First-principles data

Formula	Space group	System	Functional	Remark	Result
rhombohedral CaS₂C₂O₆F₆	R3̄	under biaxial strain of -2.4% in the (0001) plane	r²SCAN+D3(BJ)	doubtful	hole effective mass (harmonic mean over directions) 4.893 m_e
orthorhombic K₄Cs₂I₅Br	Amm2	+3.6% [001]/[010] shear strain	GGA-PBEsol	-	hole effective mass (harmonic mean over directions) 1.063 m_e; E_strain 0.527 meV atom⁻¹; τ 0.103 GPa
BaTa2As2O11	R-3m	+4.5% shear strain between [1-100] and [11-20]	GGA-PBEsol	doubtful	hole effective mass (harmonic mean over directions) 1.502 m_e
monoclinic ordered Cs₀.₅Rb₀.₅IO₃	Pm	-	r²SCAN	-	hole effective mass (harmonic mean over directions) 0.859 m_e; median photon energy hν for optical transitions 8.322 eV
orthorhombic ordered MgSn₀.₅Si₀.₅N₂	Aem2	-	AK13	doubtful	hole effective mass (harmonic mean over directions) 1.350 m_e
orthorhombic HgLi₂GeS₂Se₂	Fmm2	-	LDA	doubtful	hole effective mass (harmonic mean over directions) 1.034 m_e
triclinic C₁₀H₄N₂S₂	P1̄	under biaxial strain of +0.5% in the (010) plane	rVV10	-	hole effective mass (harmonic mean over directions) 1.756 m_e; E_strain 0.038 meV atom⁻¹; average of the two in-plane principal stresses (tension taken as positive) 0.099 GPa
monoclinic ordered In₀.₂₅Ga₀.₅Al₀.₂₅As	Pm	uniaxially strained by -0.75% along [100]	GGA-PBEsol	doubtful: the gap is so narrow that the bands may be inverted	hole effective mass (harmonic mean over directions) 0.065 m_e
rhombohedral WYbMg₂O₆	R3	-	mBEEF	doubtful	hole effective mass (harmonic mean over directions) 3.224 m_e
rhombohedral ZnCaGe₂O₆	R3̄	-	GGA-PBEsol	doubtful	hole effective mass (harmonic mean over directions) 2.162 m_e
monoclinic Al₂CaBaO₅	Cm	-	GGA-PBEsol	doubtful	hole effective mass (harmonic mean over directions) 1.677 m_e
C6Cl4O2	P21/c	at 3 GPa	rVV10	-	hole effective mass (harmonic mean over directions) 1.599 m_e